Y2Mo4Ga3C3 (C2/c, monoclinic)
functional: r2SCAN meta-GGA
⟨V_Bader⟩(Y): 14.4 Å³
⟨V_Bader⟩(Mo): 14.6 Å³
⟨V_Bader⟩(Ga): 19.3 Å³
⟨V_Bader⟩(C): 10.9 Å³

MgPd6Pt (Fm-3m)
functional: r2SCAN meta-GGA
⟨V_Bader⟩(Mg): 5.3 Å³
⟨V_Bader⟩(Pd): 16.2 Å³
⟨V_Bader⟩(Pt): 17.0 Å³

Hf2TiZn5 (I4/mmm, tetragonal)
functional: r2SCAN meta-GGA
⟨V_Bader⟩(Hf): 16.5 Å³
⟨V_Bader⟩(Ti): 11.6 Å³
⟨V_Bader⟩(Zn): 16.7 Å³

Sr2Pt3CuAl4 (P-4m2)
functional: r2SCAN meta-GGA
⟨V_Bader⟩(Sr): 17.8 Å³
⟨V_Bader⟩(Pt): 35.0 Å³
⟨V_Bader⟩(Cu): 20.4 Å³
⟨V_Bader⟩(Al): 8.8 Å³

ordered K1.5Na0.5NpSe3 (C2/m, monoclinic)
functional: r2SCAN+rVV10
⟨V_Bader⟩(K): 21.6 Å³
⟨V_Bader⟩(Na): 9.8 Å³
⟨V_Bader⟩(Np): 20.5 Å³
⟨V_Bader⟩(Se): 39.3 Å³

Y6MgSn2S14 (P3)
functional: r2SCAN meta-GGA
⟨V_Bader⟩(Y): 14.7 Å³
⟨V_Bader⟩(Mg): 5.4 Å³
⟨V_Bader⟩(Sn): 16.2 Å³
⟨V_Bader⟩(S): 27.3 Å³

Cu2Au5Si (Cmcm, orthorhombic)
functional: r2SCAN meta-GGA
⟨V_Bader⟩(Cu): 11.4 Å³
⟨V_Bader⟩(Au): 18.3 Å³
⟨V_Bader⟩(Si): 11.3 Å³

Co2Ni (I41/amd)
functional: r2SCAN meta-GGA
⟨V_Bader⟩(Co): 10.6 Å³
⟨V_Bader⟩(Ni): 10.9 Å³

PdAu2Bi6 (P2_1/c, monoclinic)
functional: r2SCAN+rVV10
⟨V_Bader⟩(Pd): 20.6 Å³
⟨V_Bader⟩(Au): 24.7 Å³
⟨V_Bader⟩(Bi): 28.1 Å³

In3SnTe4 (I4/mmm, tetragonal)
functional: r2SCAN+rVV10
⟨V_Bader⟩(In): 23.3 Å³
⟨V_Bader⟩(Sn): 24.9 Å³
⟨V_Bader⟩(Te): 36.7 Å³

La2CuAu (Pmn2_1, orthorhombic)
functional: r2SCAN meta-GGA
⟨V_Bader⟩(La): 25.3 Å³
⟨V_Bader⟩(Cu): 23.9 Å³
⟨V_Bader⟩(Au): 31.2 Å³

YSc2Pt2In3 (Amm2, orthorhombic)
functional: r2SCAN meta-GGA
⟨V_Bader⟩(Y): 14.9 Å³
⟨V_Bader⟩(Sc): 11.4 Å³
⟨V_Bader⟩(Pt): 27.1 Å³
⟨V_Bader⟩(In): 26.1 Å³

La5BiSb4 (Immm, orthorhombic)
functional: r2SCAN+rVV10
⟨V_Bader⟩(La): 24.6 Å³
⟨V_Bader⟩(Bi): 46.4 Å³
⟨V_Bader⟩(Sb): 45.4 Å³

YPd2In7 (I4/mmm, tetragonal)
functional: r2SCAN meta-GGA
⟨V_Bader⟩(Y): 16.9 Å³
⟨V_Bader⟩(Pd): 21.8 Å³
⟨V_Bader⟩(In): 23.9 Å³

Mn4CoRu3 (P4/mmm, tetragonal)
functional: r2SCAN meta-GGA
⟨V_Bader⟩(Mn): 10.3 Å³
⟨V_Bader⟩(Co): 12.9 Å³
⟨V_Bader⟩(Ru): 16.6 Å³

CH3I (Pnma, orthorhombic)
functional: r2SCAN+rVV10
⟨V_Bader⟩(C): 12.0 Å³
⟨V_Bader⟩(H): 6.5 Å³
⟨V_Bader⟩(I): 43.6 Å³

Na4CoTeO6 (P2/c, monoclinic)
functional: r2SCAN+U
⟨V_Bader⟩(Na): 7.9 Å³
⟨V_Bader⟩(Co): 9.8 Å³
⟨V_Bader⟩(Te): 8.8 Å³
⟨V_Bader⟩(O): 14.8 Å³

Ba2Cu2TeSeF2 (P4mm, tetragonal)
functional: r2SCAN meta-GGA
⟨V_Bader⟩(Ba): 24.6 Å³
⟨V_Bader⟩(Cu): 14.9 Å³
⟨V_Bader⟩(Te): 35.6 Å³
⟨V_Bader⟩(Se): 29.4 Å³
⟨V_Bader⟩(F): 14.9 Å³

Ba8Bi4Zr3O24 (I4/mmm, tetragonal)
functional: r2SCAN meta-GGA
⟨V_Bader⟩(Ba): 23.1 Å³
⟨V_Bader⟩(Bi): 12.1 Å³
⟨V_Bader⟩(Zr): 9.9 Å³
⟨V_Bader⟩(O): 14.3 Å³

Fe7RhN2 (Fm-3m, cubic)
functional: r2SCAN meta-GGA
⟨V_Bader⟩(Fe): 10.9 Å³
⟨V_Bader⟩(Rh): 17.8 Å³
⟨V_Bader⟩(N): 8.4 Å³

RbPd2Se3 (R-3m)
functional: r2SCAN+rVV10
⟨V_Bader⟩(Rb): 28.2 Å³
⟨V_Bader⟩(Pd): 18.7 Å³
⟨V_Bader⟩(Se): 29.9 Å³

ZrRhIn2 (I4/mmm, tetragonal)
functional: r2SCAN meta-GGA
⟨V_Bader⟩(Zr): 15.1 Å³
⟨V_Bader⟩(Rh): 19.8 Å³
⟨V_Bader⟩(In): 21.8 Å³

Sc12Ni6Cu (Im-3, cubic)
functional: r2SCAN meta-GGA
⟨V_Bader⟩(Sc): 14.1 Å³
⟨V_Bader⟩(Ni): 23.9 Å³
⟨V_Bader⟩(Cu): 35.0 Å³

Zr2RhPt9 (P4/mmm)
functional: r2SCAN meta-GGA
⟨V_Bader⟩(Zr): 11.3 Å³
⟨V_Bader⟩(Rh): 14.1 Å³
⟨V_Bader⟩(Pt): 17.1 Å³

C11H16N2O3 (P-1, triclinic)
functional: r2SCAN+rVV10
⟨V_Bader⟩(C): 8.4 Å³
⟨V_Bader⟩(H): 6.0 Å³
⟨V_Bader⟩(O): 15.8 Å³
⟨V_Bader⟩(N): 10.1 Å³

Ni2MnS4 (Imma, orthorhombic)
functional: r2SCAN meta-GGA
⟨V_Bader⟩(Ni): 11.1 Å³
⟨V_Bader⟩(Mn): 9.2 Å³
⟨V_Bader⟩(S): 20.0 Å³

ordered K1.5Li0.5USe3 (C2/m, monoclinic)
functional: r2SCAN+rVV10
⟨V_Bader⟩(K): 21.4 Å³
⟨V_Bader⟩(Li): 4.4 Å³
⟨V_Bader⟩(U): 20.9 Å³
⟨V_Bader⟩(Se): 38.9 Å³

Sc6P3Se2S (C2/m, monoclinic)
functional: r2SCAN meta-GGA
⟨V_Bader⟩(Sc): 10.8 Å³
⟨V_Bader⟩(P): 27.1 Å³
⟨V_Bader⟩(Se): 28.6 Å³
⟨V_Bader⟩(S): 26.5 Å³

Fe4ZnAl (Cmcm, orthorhombic)
functional: r2SCAN meta-GGA
⟨V_Bader⟩(Fe): 13.1 Å³
⟨V_Bader⟩(Zn): 13.5 Å³
⟨V_Bader⟩(Al): 8.1 Å³

C6H2Br2Cl3NO (P2_1/c, monoclinic)
functional: r2SCAN+rVV10
⟨V_Bader⟩(C): 8.9 Å³
⟨V_Bader⟩(H): 4.2 Å³
⟨V_Bader⟩(O): 16.9 Å³
⟨V_Bader⟩(N): 13.4 Å³
⟨V_Bader⟩(Br): 37.0 Å³
⟨V_Bader⟩(Cl): 28.2 Å³

Ba5Pt2Au5 (C2/m, monoclinic)
functional: r2SCAN meta-GGA
⟨V_Bader⟩(Ba): 27.5 Å³
⟨V_Bader⟩(Pt): 28.5 Å³
⟨V_Bader⟩(Au): 33.5 Å³

CaZnMn(AsO4)2(OH)·H2O (P1, triclinic)
functional: r2SCAN+U
⟨V_Bader⟩(Ca): 12.2 Å³
⟨V_Bader⟩(Zn): 8.7 Å³
⟨V_Bader⟩(Mn): 7.9 Å³
⟨V_Bader⟩(H): 1.2 Å³
⟨V_Bader⟩(As): 7.6 Å³
⟨V_Bader⟩(O): 14.0 Å³